First-principles data

| compound | symmetry | system | functional | calculated energy gap [eV] |
|---|---|---|---|---|
| SnZr3SSe7 | P3m1 | - | HSE06@PBE | 1.0 |
| Al4CuRu | Cmmm, no. 65 | -0.5% biaxial strain in the (100) plane | optB88-vdW | 0.0 |